SrCa2O3 [Immm, orthorhombic]
functional: MACE-MPA-0+D3(BJ) (machine-learned potential)
polycrystalline shear modulus in the Voigt-Reuss-Hill approximation: 37.28 GPa
Young's modulus (Voigt–Reuss–Hill average): 98.03 GPa
VRH Poisson's ratio: 0.315
isotropic aggregate VP: 6.036 km s⁻¹
vt (polycrystal): 3.138 km s⁻¹
θD from the mean sound velocity: 416.9 K

BaPb3Se4 [Cmmm, orthorhombic]
functional: PBEsol
θD from the mean sound velocity: 197.5 K

Tl3SO4F [P-43m, cubic]
functional: r²SCAN
remark: without LO-TO splitting
highest phonon wavenumber at q = 0 (without LO–TO splitting): 1014 1/cm

magnesium selenide [R3m, rhombohedral]
functional: HSE06
atomic volume: 26 Å^3/atom

Rb2Na2HgP2 [R-3m, rhombohedral]
functional: PET-MAD-S 1.6+D3(BJ) (machine-learned potential)
atomic volume: 32 Å^3/atom

aluminum thiophosphate [I222, orthorhombic]
functional: r2SCAN+D3(BJ)
mass density: 2.131 g/cm^3
average nearest-neighbour interatomic distance: 2.083 Å
unit cell dimension a: 5.610 Å
b lattice parameter: 5.633 Å
c-axis length: 9.181 Å
shortest Al nearest-neighbor distance: 2.249 Å

LiTlS [P4/nmm, tetragonal]
functional: HSE06
calculated minimum direct band gap: 1.975 eV

trinickel silicide [I4/mmm, tetragonal]
functional: AM05
DOS within ~0.2 eV of EF: 0.610 states/eV per atom
Fermi velocity averaged over the Fermi surface: 3.772 10⁵ m/s
energy difference ΔE with respect to the Pm-3m phase: 48.12 meV atom⁻¹

zinc silicate [I-42d, tetragonal], P = 6 GPa
functional: r2SCAN+D3(BJ)-ATM
static dielectric constant κ: 10
lab value: Zn2SiO4 (willemite, R-3) at ambient pressure: static permittivity 6.6 (ceramic, at microwave frequency)

Ba2Cu2Cd2S5 [C2/m, monoclinic]
functional: PET-OMAD-S+D3(BJ) (machine-learned potential)
atomic volume: 21 Å^3/atom

ordered Sn0.5Ge0.5 [Imm2, orthorhombic]
functional: PBEsol
atomic volume: 29 Å^3/atom

GaAl3P2As2 [Amm2, orthorhombic]
functional: HSE06
calculated minimum direct band gap: 2.167 eV

Sr2YAlAg2Se6 [Cm, monoclinic]
functional: SevenNet-l3i5 (machine-learned potential)
remark: without LO-TO splitting
highest phonon wavenumber at q = 0 (without LO–TO splitting): 252 1/cm

ordered Al0.25In0.75Te [I422, tetragonal]
functional: PBEsol
ΔHf: -0.1 eV per atom

NiRh2 [Immm, orthorhombic]
functional: r²SCAN
DOS within ~0.2 eV of EF: 1.633 states/eV per atom
Fermi velocity averaged over the Fermi surface: 2.802 10⁵ m/s
intraband plasma frequency ωp (isotropic average): 6.106 eV
mean ρ0 × λ over crystal directions: 4.981 10⁻¹⁶ Ω m²

rhombohedral perovskite lanthanum aluminate, [1-100] axis strained uniaxially by -1.2%
functional: r²SCAN
E_strain: 1.016 meV atom⁻¹
applied uniaxial stress (σ > 0 for tension): -3.263 GPa

NaTbO2 [I41/amd, tetragonal], ε_biax = -0.5% in the (001) plane
functional: PBEsol+U
maximum local spin moment: 5.888 μB

MgGeAs2O8 [C2/m, monoclinic], in the unit cell of MgGeP2O8
functional: r²SCAN
static dielectric constant κ: 9

CuAuAl2O4 [P-6m2, hexagonal], superlattice, 1/1 stacking
functional: PBEsol
electron effective mass: 0.67 m_0

silver aluminum selenide [P42/m, tetragonal]
functional: r²SCAN
lowest q = 0 optical phonon frequency ν_opt (minus sign if imaginary): 32.82 1/cm

aluminum niobate [P2/c, monoclinic]
functional: HISS
θD from the mean sound velocity: 707.0 K

Pd2Ni [I4/mmm, tetragonal], +3% [001] uniaxial strain, lateral dimensions fixed
functional: PBEsol
lowest q = 0 optical phonon frequency ν_opt (minus sign if imaginary): 118.9 1/cm

NbNiSi [Imma, orthorhombic]
functional: PBEsol
B0: 232 GPa

Ni5PdSn2 [I4/mmm, tetragonal]
functional: r²SCAN
ΔHf: -0.2 eV per atom

InAl5Sb6 [R3, rhombohedral]
functional: PET-OMAD-S (machine-learned potential)
atomic volume: 30 Å^3/atom

ordered Sc0.5In0.5N [R-3m, rhombohedral]
functional: PBEsol
θD from the mean sound velocity: 594.5 K

zirconium disulfide [R-3m, rhombohedral], +3% equibiaxial strain in (0001), other strain components zero
functional: GW (G0W0@r2SCAN)
calculated band gap: 2.0 eV
lab value: ZrS2 (P-3m1): band gap 1.68 eV (n-type)

Sc4Sb3Se [Pmm2, orthorhombic]
functional: PBEsol
ΔHf: -1.1 eV per atom

O3-cobalt dioxide
functional: rVV10
net magnetization: 0.3 Bohr magnetons per atom

α-SnO [P4/nmm], -2% uniaxial strain along [110]
functional: LDA
DOS within ~0.2 eV of EF: 0.052 states/eV per atom

PtPd2In [P4/mmm, tetragonal]
functional: LDA
atomic volume: 15 Å^3/atom

La2YSnN [P4/mmm, tetragonal]
functional: TM
atomic volume: 25 Å^3/atom